Calculated properties

Pnma Sr2Si(100) on Fm-3m Mg2Ge(110) | r2SCAN+rVV10 | work of separation: 1.06 J m⁻² | d_min (film–substrate): 2.51 angstrom | interface dipole: -2.04 eV
GaN(11-20) [P6_3mc]/Bi2Te3(0001) [R-3m] | r2SCAN+rVV10 with dielectric-dependent hybrid r2SCAN band edges (remark: this method missed its lab check) | CBO (GaN − Bi2Te3): 2.52 eV
RuO2(100) [P4_2/mnm] on top of CaSnO3(100) [Pnma] | r2SCAN+rVV10 with HSE06 band edges (remark: this method failed a lab check: a barrier's change between two metals on one substrate) | ΦBn: 1.11 eV | ΦBp: 3.10 eV
C2/m TiO(20-1) on P4/nmm AcOBr(001) | r2SCAN+rVV10 with HSE06 band edges (remark: this method failed a lab check: a barrier's change between two metals on one substrate) | ΦBn: 0.35 eV | ΦBp: 4.84 eV